Task: estimate the PET-OMat-S (machine-learned potential) result for Sr₂CuO₄ (space group I4/mmm) (uniaxially strained by +1.5% along [001]).
Answer: energy relative to the unstrained cell 1.604 meV/atom and uniaxial stress, positive in tension 2.422 GPa

Task: estimate the MACE-MPA-0 (machine-learned potential) result for Fe₅CoNi₂B₈ (space group Pm) (uniaxially strained by -2% along [100]).
Answer: energy relative to the unstrained cell 2.024 meV/atom and uniaxial stress, positive in tension -4.231 GPa

Task: estimate the MEAM (force field) result for TiAl3-type VPd₃ (-1.2% equibiaxial strain in (001)).
Answer: energy relative to the unstrained cell 1.607 meV/atom and mean in-plane stress, positive in tension -1.490 GPa

Q: What does CHGNet 0.3.0 (machine-learned potential) give for AuCuSn₂ (space group Pnnm) (uniaxially strained by +1% along [001])?
A: The energy relative to the unstrained cell is 0.073 meV/atom and the uniaxial stress, positive in tension is 0.106 GPa.

Q: What does DFT-PBEsol give for ordered Ga₀.₂₅Al₀.₇₅As (space group Amm2) (under uniaxial strain of +3% in the [100] direction, other dimensions fixed)?
A: The energy relative to the unstrained cell is 8.071 meV/atom and the uniaxial stress, positive in tension is 3.705 GPa.

Q: What does PET-OMAD-S (machine-learned potential) give for B2 MgLa (space group Pm-3m) (biaxially strained by -3% in the (001) plane, cell otherwise fixed)?
A: The energy relative to the unstrained cell is 11.79 meV/atom and the mean in-plane stress, positive in tension is -2.200 GPa.

Q: What does rigid-ion Morse (force field) give for ordered SrZr₀.₅Ti₀.₅O₃ (space group Fm-3m) (under uniaxial strain of -3% in the [001] direction, other dimensions fixed)?
A: The energy relative to the unstrained cell is 12.20 meV/atom and the uniaxial stress, positive in tension is -10.55 GPa.

Q: What does PET-OMAD-S (machine-learned potential) give for MgZnO2 (space group Pm) (-1% biaxial strain in the (010) plane)?
A: The energy relative to the unstrained cell is 1.179 meV/atom and the mean in-plane stress, positive in tension is -1.555 GPa.

Task: estimate the MS2 result for HfPtSi (space group F-43m) (+2% equibiaxial strain in (110)).
Answer: energy relative to the unstrained cell 12.63 meV/atom and mean in-plane stress, positive in tension 5.428 GPa

Q: What does MACE-MPA-0+D3(BJ) (machine-learned potential) give for KLaRu₂O₆ (space group Amm2) (+1.5% equibiaxial strain in (001))?
A: The energy relative to the unstrained cell is 4.475 meV/atom and the mean in-plane stress, positive in tension is 3.859 GPa.

Task: estimate the DFT-PBEsol result for Ga2AlBN4 (space group Pm) (-1% biaxial strain in the (001) plane).
Answer: energy relative to the unstrained cell 2.933 meV/atom and mean in-plane stress, positive in tension -4.753 GPa

Task: estimate the DFT-PBE result for ScCu₂InO₄ (space group P2/m) (biaxially strained by +1% in the (001) plane, cell otherwise fixed).
Answer: energy relative to the unstrained cell 1.777 meV/atom and mean in-plane stress, positive in tension 2.329 GPa